Computed values

r2SCAN gives interstitial O near the interface of amorphous SiO2 on amorphous InGaZnO4 (4.7 Å into the amorphous InGaZnO4 from interface 1, bonded to 1 Ga + 1 In + 1 O at charge +2, bonded to 2 Ga + 2 In at charge -2) (remark: one site in one model; the defect moves or rebonds away from this site; its depth differs with its charge; the same calculation in HSE06 missed its lab check) an effective Hubbard correlation energy U of the defect at charge +1 of -0.06 eV.